Computed values

crystal  system  method  remark  ΔEr averaged over coverage from 0 to this value [eV]  avg. reaction energy, initial coverage 3.9 nm⁻², final coverage as stated [eV]
initially clean Cu(100) after adsorption of 7.9 Br atoms per nm²  reaction 1/2 Br2(g) → Br(surface), periodic surface cell, 1.01 nm² in area  r2SCAN+rVV10  this method missed its lab check  -2.20  -2.00